Simulation summary

## MgFeF4, (100) surface slab, ~10 Å slab cut parallel to {110} of the tetragonal parent structure, with Br occupying the outermost F sites
revPBE results
net magnetization: 0.65 μB/atom

## Ga2PAs in C2/m, (100) surface, 19.7 Å film
PBEsol+D3 results
γ_surf: 1.29 J/m2

## HfGeTe4 in Cmc21, neutral Ge vacancy, 36-atom cell
DFT-HSE06 results
remark: doubtful
cell spin magnetic moment: 0.000 μB

## In2NAs in No. 160, In-site Hg (Hg_In) (3-fold site), 1/14 substitution
MACE-MPA-0 (machine-learned potential) results
substitution energy E_sub: 1.31 eV

## TaGe2Sb in R3m, (11-20) surface, 5.5 Å film
DFT-PBE results
density of electronic states g(E) within roughly 0.2 eV on either side of the Fermi level: 0.588 states/eV per atom

## AlSb in F-43m, (110) surface, 6.6 Å film
DFT-PBE results
IP: 4.89 eV
experiment: ionisation energy = 5.15 eV (single crystal, (110) face, photoelectric threshold)

## ordered In0.5Ga0.5AlO3 in No. 8
HSE06@PBE results
computed largest E_g near the Fermi energy: 4.495 eV
computed E_LUMO − E_HOMO: 4.495 eV

## InGa3TeSe3 in P3m1
PBE+D3(BJ) results
a-axis length: 7.842 Å
lattice constant c: 16.21 Å

## CrNbC2 in P-6m2
DFT-PBEsol results
density of electronic states g(E) within roughly 0.2 eV on either side of the Fermi level: 0.574 states/eV per atom
average band velocity magnitude at E_F: 3.032 10⁵ m/s

## (010) Ga5AlP6 surface in No. 8, 11.5 Å slab
DFT-PBEsol results
IP: 5.39 eV

## In2NP, (100) film, about 8 Å thick (on the ordered crystal's own axes), with Sb for the outermost P
HSEsol results
computed VBM–CBM gap: 1.68 eV

## (100) ThRh2Si2 surface in No. 139, 4.1 Å slab
r2SCAN+SOC results
remark: doubtful: it includes the strain energy of another functional's geometry
γ_surf: 1.94 J/m2